aqueous-phase oxidation by H₂O₂ of the Si-H bond in silicon modeled as a Si(SiH₃)₃-H cluster, stepwise oxidation mechanism, +1 explicit H2O, 1 M etchant by LC-ωPBE-D3(BJ)/SMD//B3LYP-D4 (remark: this method missed its lab check) => ΔGRC relative to isolated reactants (T = 25 °C) 28.4 kJ mol⁻¹, ΔG of TS1 for Si-O bond formation at 25 °C with respect to the separate reactants 152.6 kJ mol⁻¹, Gibbs free energy of the intermediate (adduct) relative to the separated reactants at 25 °C 149.4 kJ mol⁻¹, relative free energy ΔG of transition state 2 (H–O formation with rupture of Si–H and O–O) at 25 °C with the separated reactants taken as zero 177.8 kJ mol⁻¹, Gibbs energy ΔG of the post-reactive complex relative to the reactants at infinite separation (25 °C) -378.8 kJ mol⁻¹
diffusion of hydrogen atoms through the body-centred cubic tungsten lattice by DFT (PBEsol) (remark: the same calculation in r2SCAN missed its lab check) => energy of H in the substitutional position above its ground-state configuration there 2.12 eV, relative energy of interstitial H, referenced to the most stable H state there 0.00 eV
bimolecular oxidative-addition reaction between RhCl₃(g) and HF(g) producing RhHCl₃F(g) by r²SCAN-D4//ωB97X-D3(BJ) (remark: the same calculation in ωB97M-V missed its lab check on transition metals' reaction enthalpies; a ground state's spin is unsure; a species has a lower, rearranged form) => ΔH of reaction at 298 K 83.4 kJ mol⁻¹
fluorinated monoclinic HfO2(-111), with 18.3 F per nm², surface F atom (bonded to Hf; 0.4 Å below the adsorbate-free surface's top heavy atom) beside intact adsorbed N2H4, coverage 0.76 per nm² by PBEsol ΔSCF on r²SCAN+rVV10 geometries (remark: its lab check passed, but had no case like this; the surface is metastable, as it has a lower form; a bond of the surface opens) => F 1s core-level binding energy (CLBE, from the surface's pre-adsorption vacuum level, aligned to one measured peak) 691.08 eV
PtAl2 [Fm-3m], fluorite-type structure, in shear on (110) along [1-10], other stresses relaxed by r2SCAN meta-GGA (remark: past the first instability in r2SCAN) => strain energy at 35% shear strain 243.8 meV atom⁻¹, strain energy at 38.5% shear strain 305.1 meV atom⁻¹, strain energy at 42% shear strain 379.3 meV atom⁻¹, strain energy at 42.9% shear strain 404.9 meV atom⁻¹
otherwise clean 2×1-reconstructed Si(001) surface, reaction I* + H* → HI(g) (recombinative desorption) at neighbouring atoms of two dimers in one row (Si-I and Ge-H), 2.36 nm² supercell by HSE06-D3(BJ)//r²SCAN+rVV10 (remark: a state with two lone dangling bonds may have a lower, spin-polarized form; its k-points omit Γ, so the gap may be too wide) => computed energy gap of the reacted thin slab including surface states once any gaseous product has left 0.95 eV, slab HOMO energy vs. vacuum after reaction (any gas-phase product removed) -5.48 eV, slab LUMO energy relative to vacuum after the reaction step (any gaseous product removed) -4.53 eV
unpassivated (110) face of rutile-structured SnO₂, ordered monolayer of the phosphonic acid C12H24F3O3P (R-PO(OH)2 → RPO3H* + H*, R = 12,12,12-trifluorododecyl, H* on a surface anion) by r²SCAN+rVV10 on rev-vdW-DF2 geometries (remark: not checked against measurements; sensitive to the slab's thickness; a small difference, which magnifies errors; at one density or more, not every molecule is bonded to the surface; at one density or more, a proton has passed between the heads, so the equation gives their average form) => reaction energy per additional molecule as coverage goes from 3.11 to 4.66 nm⁻² (negative if favourable) -2.1 eV
GaN (space group P63mc) doped with 1.2×10²¹ cm⁻³ Y (2.78% of the Ga sublattice), neutral dopants arranged periodically, fixed undoped r2SCAN cell, without spin-orbit interaction by r2SCAN meta-GGA (remark: not checked against measurements) => computed undoped band-gap energy Eg0 2.327 eV, computed eigenvalue gap between occupied and empty bands of the doped system on the k-mesh used 2.414 eV
α-cristobalite SiO₂(101) surface with 4.9 single silanol groups/nm², reaction Si-O-H* + GaMe3 → Si-O-GaMe2* + CH4 (next cycle's ligand exchange; following O-H* + SiCl4 → O-SiCl3* + HCl and then O-SiCl3* + H2O → O-SiCl2(OH)* + HCl and then O-SiCl2(OH)* + H2O → O-SiCl(OH)2* + HCl and then O-SiCl(OH)2* + H2O → O-Si(OH)3* + HCl; the grafted Si is bonded to one O of the surface), 1.63 nm² supercell by r²SCAN+rVV10 => computed electronic gap of the thin slab model with its surface states prior to the reaction step 6.56 eV, computed transition-state bandgap of the thin slab with surface states included 5.36 eV, computed energy gap of the reacted thin slab including surface states once any gaseous product has left 5.30 eV
O-deficient, Y-doped monoclinic ZrO₂ (P21/c), 12.5% of cation sites holding Y and 3.12% of O sites empty for charge neutrality, epitaxial constraint: polar phase (001), biaxial strain -2%, orientation of lowest energy for this phase, 1 SQS, Zr₂₈Y₄O₆₂ by DFT (PBEsol) (remark: not checked against measurements) => computed band-gap energy (counting any defect levels) 3.57 eV
aqueous-phase rupture of the Si–O linkage by the HF/H₃O⁺ pair in titanium silicate modeled as the cluster Si(OH)₃-OTi(OH)₃, associative reaction path, 1 M etchant as a preformed complex, 3 added explicit waters by ωB97M-V/SMD//B3LYP-D4 (remark: this method missed its lab check; includes the metal's uptake of water; the metal may hold too few waters; forms with a further bridge, which can be much lower, were left out) => ΔGRC relative to isolated reactants (T = 25 °C) -27.7 kJ mol⁻¹, ΔG_TS1 referenced to the separate reactants (Si–F bond making and H transfer, T = 25 °C) 2.2 kJ mol⁻¹, Gibbs free energy of the intermediate (adduct) relative to the separated reactants at 25 °C -32.8 kJ mol⁻¹, Gibbs energy of the Si–O cleavage transition state (TS2) at 25 °C measured from the reactants at infinite separation -12.8 kJ mol⁻¹, Gibbs energy ΔG of the post-reactive complex relative to the reactants at infinite separation (25 °C) -26.7 kJ mol⁻¹
zincite (zinc oxide), O vacancy complexed with Ag at the Zn position, ground-state structure at each charge state q by DD-r²SCAN (remark: not checked against measurements) => ΔV_rel (q = +1, EF = EV) 11.6 Å^3, relaxation volume of the defect with charge +1, electron chemical potential at the CBM 14.1 Å^3, rate of change of the formation energy with equibiaxial tensile strain in (001), charge +1, Fermi level at the top of the valence band -124 meV/%, strain derivative of the defect formation energy for uniaxial stress along [100] (tensile strain positive), charge state +1, EF at the VBM, minimum over defect orientations -46 meV/%, strain coefficient of the formation energy (tension positive) for uniaxial loading along [100] with free lateral relaxation, most positive over orientations, charge +1, Fermi level at EV -28 meV/%
(Ba, Mo) co-doped monoclinic ZrO₂ (P21/c) with 3.12% Ba and 3.12% Mo on the cation sites, cell and ions relaxed to zero stress, single Zr₃₀BaMoO₆₄ SQS cell by r²SCAN+rVV10 (remark: not checked against measurements) => computed band-gap energy (counting any defect levels) 1.77 eV
tetragonal molybdenum disilicide [I4/mmm], Ir in solid solution, Δμi ≤ 0 and vacancy E_f ≥ 0 as the only bounds on the rich limits, no limits from other compounds by PBEsol on r²SCAN geometries (remark: the same calculation in r2SCAN missed its lab check; may not be converged with the cell's size; this route is in doubt) => equilibrium Ea for Mo-vacancy-assisted diffusion from the ground-state site, Mo-rich 9.68 eV, Q (V_Si mechanism, equilibrium, Mo-rich, from the most stable site) 2.87 eV, Q (V_Mo mechanism, equilibrium, Si-rich, from the most stable site) 7.87 eV, equilibrium Ea for Si-vacancy-assisted diffusion from the ground-state site, Si-rich 6.48 eV
rhombohedral InGaZnO₄ (R3m) with B substituting for 11.1% of the In (1.4×10²¹ dopants per cm³), crystal with Ga and Zn in separate layers, periodic array of neutral dopants, at the undoped r2SCAN lattice, second-lowest competing form, site symmetry m by r2SCAN meta-GGA (remark: not checked against measurements) => energy relative to the preferred form with site symmetry m 0.29 eV, average B nearest-neighbor distance 2.267 angstrom, shortest bond length around B 1.393 angstrom, maximum nearest-neighbor (NN) distance d_max of B 3.230 angstrom, off-site displacement of the boron atom 1.10 angstrom
rhombohedral bismuth(III) selenide, vanadium at the Bi position by r²SCAN+rVV10 with HSE06 band edges (remark: such peaks were too low in GaN; this method missed its lab check on levels) => PL peak position for radiative hole capture by the -1 charge state 0.40 eV